Computed values

- RbNaCa2P2 [P4mm]: optB88-vdW enthalpy of formation -0.9 eV atom⁻¹